{"formula": "gas-phase oxidative addition MoHCp(CO)2 + HI → MoH2CpI(CO)2", "xc": "ωB97X-D3(BJ)", "net charge on the Mo atom in reactant 1 by Hirshfeld partitioning [e]": 0.36, "length of the reacting I–H bond in the second reactant [Å]": 1.61, "I–H Mayer bond order in the second reactant (reacting bond)": 0.99, "Hirshfeld atomic charge q(I) in the second reactant [e]": -0.06}